DFT results

HSEsol predicts that TaNa2O3 [C2/m, monoclinic] has a theoretical band gap E_g of 1.74 eV.